According to r2SCAN on HSE06 geometries, Bi on Al's site in alpha-Al2O3 in R-3c (charge +1, spin 1/2, about C3 symmetry, nucleus: Al with 6 O at 1.80 to 1.98 Å, 2.96 Å from the atom with the most spin, mean of 3 alike) (remark: the isotropic part lacks core polarization) has a ²⁷Al Fermi contact coupling A_iso of -4.54 MHz and a ²⁷Al anisotropic hyperfine constant b (A∥ = a + 2b) of 0.30 MHz.

At the r2SCAN on HSE06 geometries level, a Hf atom occupying an Al lattice site adjacent to a Ti atom occupying an Al lattice site (Hf(Al)–Ti(Al)) in w-AlN (charge 0, spin 1, about C1 symmetry, nucleus: Al with 4 N at 1.87 to 1.90 Å, 5.32 Å from the atom with the most spin) (remark: the isotropic part lacks core polarization) shows a ²⁷Al Fermi contact coupling A_iso of 10.9 MHz and a ²⁷Al anisotropic hyperfine constant b (A∥ = a + 2b) of 0.67 MHz.